formula, space group, functional, bulk modulus B [GPa]
SnPtSe4, Imma, r2SCAN, 41
Ti3InN2, P63/mmc, PBEsol, 180
Cd4ZnSe5, I-4m2, LC-ωPBE, 64
Ti2TaNbC4, P4mm, PBEsol, 299